## InGaPAs (Cm), (010) surface, 6.2 Å film
HSE06@PBE results
E_vac − E_VBM: 5.47 eV

## (0001) hexagonal diamond Sn surface (P6_3/mmc), 7.7 Å film, hydrogen-capped
r2SCAN+D3(BJ) results
E_vac − E_VBM: 4.81 eV

## (110) ScInAl2N4 surface (Imma), 4.3 Å film
DFT-PBEsol results
E_vac − E_VBM: 4.32 eV

## (10-10) ordered Mg0.5Zn0.5O surface (R-3m), 4.3 Å film
DFT (r2SCAN) results
E_vac − E_VBM: 4.14 eV

## Hf3S4Se2, nanosheet
DFT-PBE results
E_vac − E_VBM: 5.96 eV

## Cd2SeTe (P3m1), (11-20) surface, 8.9 Å film
DFT (r2SCAN) results
E_vac − E_VBM: 5.85 eV

## LiSbSe2, S at the Se position (6-fold site) in a sheet, 1 in 16
DFT-PBEsol results
E_vac − E_VBM: 4.61 eV

## SnO (Pmn21), sheet, 4 layers
DFT (LDA) results
E_vac − E_VBM: 5.19 eV
experimental value: SnO (P4/nmm): ionisation energy = 4.65 eV (film, p-type, measured in air, photoelectron spectroscopy in air)

## LiNH2O3 (P2_1/c), nanosheet, 1 layer
PBEsol+D3(BJ) results
E_vac − E_VBM: 6.20 eV

## wurtzite InP (P63mc), (10-10) surface, 14.2 Å film
DFT-PBE results
E_vac − E_VBM: 5.03 eV
experimental value: InP (F-43m): ionisation energy = 5.85 eV

## (11-20) wurtzite CdS surface, 6.3 Å film
DFT-PBE results
E_vac − E_VBM: 6.08 eV
experimental value: CdS (P63mc): ionisation energy = 7.21 eV

## 1T-SnSSe, nanosheet, 2 layers
PBE+D3(BJ) results
remark: doubtful
E_vac − E_VBM: 6.34 eV

## BaS, (110) surface slab, about 11 Å thick
DFT-PBE results
E_vac − E_VBM: 3.69 eV

## (11-20) CuPt-ordered GaP0.5As0.5 surface, 6.0 Å film
HSE06@PBE results
E_vac − E_VBM: 5.58 eV

## (11-20) ordered Cd0.25Zn0.75O surface (P3m1), 4.9 Å film
DFT-PBEsol results
E_vac − E_VBM: 5.95 eV

## (110) Sb2AsS2 surface (C2/m), 14.7 Å film
DFT (r2SCAN) results
E_vac − E_VBM: 5.22 eV

## (11-20) PbSnSTe surface (R3m), 6.6 Å film
PBE0@PBE results
E_vac − E_VBM: 5.03 eV

## (11-20) TlInS2-II surface, 5.8 Å film
DFT (LDA) results
E_vac − E_VBM: 4.98 eV

## CdZnTe2 (P3m1), (11-20) surface, 9.0 Å film
DFT-PBE results
E_vac − E_VBM: 5.41 eV

## (11-20) hexagonal CdTe surface, 7.0 Å film
HSE06@PBE results
E_vac − E_VBM: 5.93 eV
experimental value: CdTe (F-43m): ionisation energy = 5.72 eV

## TiO2, (110) surface slab, about 8 Å thick
RPBE results
E_vac − E_VBM: 6.52 eV

## (001) In2MoO6 surface (P4_2/mnm), 19.3 Å film
PBEsol0 results
E_vac − E_VBM: 5.89 eV

## (110) zinc-blende AlAs surface (F-43m), 6.0 Å film
MS2 results
E_vac − E_VBM: 5.58 eV
experimental value: AlAs (F-43m): ionisation energy = 6 eV

## (010) TaNbAsP surface (Pc), 14.3 Å film
RPBE results
E_vac − E_VBM: 4.03 eV

## (001) wolframite-type ScTaO4 surface, 10.2 Å film
DFT-PBEsol results
E_vac − E_VBM: 6.74 eV

## AuBr, nanosheet
AM05 results
E_vac − E_VBM: 5.25 eV

## Hf3Se5S (P31m), nanosheet, 1 layer
rSCAN results
E_vac − E_VBM: 6.05 eV

## (100) theta-Al2O3 surface, 17.4 Å film
HSE06@PBE results
E_vac − E_VBM: 8.21 eV

## HfSSe (P3m1), nanosheet, 3 layers
optB88-vdW results
remark: doubtful
E_vac − E_VBM: 6.04 eV

## GeSb2Se2Te2 (R3m), nanosheet, 2 layers
rev-vdW-DF2 results
remark: doubtful
E_vac − E_VBM: 5.25 eV

## (100) MgHg3ZnTe5 surface (Imm2), 6.8 Å film
DFT-PBEsol results
E_vac − E_VBM: 5.00 eV

## Bi2InSbTe6, nanosheet
DFT (r2SCAN) results
remark: doubtful
E_vac − E_VBM: 5.25 eV